Computed values

Q: What does r2SCAN give for spinel CdDy₂S₄?
A: The formation energy is -1.96 eV/atom.

Q: What does r2SCAN give for LiO₆ScTi₂ [Pmc2₁, #26]?
A: The formation energy is -3.33 eV/atom.

Q: What does r²SCAN+rVV10 give for BrCa₂F₄Rb [P4mm, #99]?
A: The formation energy is -3.58 eV/atom.

Q: What does r²SCAN+U give for CoHo₄LiO₈ [C2/m, #12]?
A: The formation energy is -3.27 eV/atom.

Task: estimate the r²SCAN+D4 result for Nb2B3Br15 [P3].
Answer: formation energy -0.73 eV/atom

Q: What does r²SCAN+U give for MnNiO₅Si [C2/c, #15]?
A: The formation energy is -2.14 eV/atom.

Task: estimate the HSE06 result for AgBaO₆RuTi [F4̄3m, #216].
Answer: formation energy -1.88 eV/atom

Task: estimate the PBE result for CsCdAs [P4/nmm].
Answer: formation energy -0.42 eV/atom

Task: estimate the PBE result for thortveitite-type Mg2As2O7 [C2/m].
Answer: formation energy -1.83 eV/atom

Q: What does r²SCAN+U give for F₆FeNi [P2₁/c, #14]?
A: The formation energy is -2.21 eV/atom.

Task: estimate the r²SCAN+rVV10 result for BiAuOI2 [Cmme].
Answer: formation energy -0.66 eV/atom

Task: estimate the r2SCAN result for ordered Rb₀.₇₅K₀.₂₅Br [Pm3̄m, #221].
Answer: formation energy -1.98 eV/atom

Q: What does PBE give for Cu₂IrOsTi₂ [P4mm, #99]?
A: The formation energy is -0.40 eV/atom.

Task: estimate the r²SCAN+rVV10 result for AgBi₂O₆Sb [R3, #146].
Answer: formation energy -1.25 eV/atom

Q: What does PBE give for Lu2Cr15Al2 [R-3m]?
A: The formation energy is 0.15 eV/atom.

In experiments on CsMnCl3 (CsMnCl3-I, rhombohedral, R-3m), the formation enthalpy is -228.8 kcal/mol (298 K, solution calorimetry).
Q: What does PBE give for CsMnCl3 [Pm-3m]?
A: The formation energy is -1.51 eV/atom.

Q: What does r2SCAN give for CoCr₃H₅ [I4/mcm, #140] (spin-unpolarized)?
A: The formation energy is 0.41 eV/atom.

Task: estimate the r2SCAN result for Be₂C₃Re₂ [P6₃/mmc, #194].
Answer: formation energy 0.18 eV/atom

Q: What does PBE give for KMn₂Sb₄Sr [P4mm, #99]?
A: The formation energy is -0.34 eV/atom.

Q: What does r²SCAN+rVV10 give for CGd₂La₄Pb₂ [I4/mmm, #139]?
A: The formation energy is -0.54 eV/atom.

Q: What does r²SCAN+rVV10 give for Ba₂F₂Se [P3̄m1, #164]?
A: The formation energy is -3.46 eV/atom.

Task: estimate the r2SCAN result for Fe₂H₇La [P6/mmm, #191] (spin-unpolarized).
Answer: formation energy -0.01 eV/atom

Q: What does r2SCAN give for Cs2Cu3CdSe4 [P-4m2]?
A: The formation energy is -0.72 eV/atom.

Q: What does r²SCANh give for silver hexathiohypodiphosphate (Ag₂PS₃) [C2/m, #12]?
A: The formation energy is -0.25 eV/atom.

In the lab, Ca(N3)2 (Fddd) shows a formation enthalpy of 3.5 kcal/mol (298 K).
Q: What does r2SCAN give for calcium azide (Ca(N₃)₂) [Fd3̄m, #227]?
A: The formation energy is -0.06 eV/atom.

Task: estimate the PBE result for VFeP [Pnma].
Answer: formation energy -0.83 eV/atom

Task: estimate the PBE result for Bi₂Ca₈K₂Pb₃ [I4/mmm, #139].
Answer: formation energy -0.60 eV/atom

Q: What does r2SCAN give for FeO₂Tl [R32, #155]?
A: The formation energy is -1.35 eV/atom.

Task: estimate the r2SCAN result for B₃Co₇Y₂ [P6/mmm, #191].
Answer: formation energy -0.31 eV/atom

Task: estimate the r2SCAN result for Cs₂PbSn [Cmm2, #35].
Answer: formation energy -0.24 eV/atom

Q: What does r2SCAN give for O₁₂TeTl₆ [R3̄, #148]?
A: The formation energy is -0.89 eV/atom.

Q: What does r2SCAN give for LuIr2B2 [P4/nmm] (no spin)?
A: The formation energy is -0.68 eV/atom.